Calculated properties

[PET-OMat-S (machine-learned potential)] Ca₂Ni₃ (No. 164), with the lattice vectors of Sr₂Ni₃: lowest optical phonon frequency at Γ (imaginary shown as negative) = 84.52 cm-1